compound & method & remark & 0 K thermochemical threshold energy [eV] \\
\hline
gas-phase dissociative ionization e⁻ + GaCpMe → GaCp⁺ + CH3 + 2 e⁻ & PBE0-D3(BJ)//ωB97X-D3(BJ) & not checked against measurements & 8.44 \\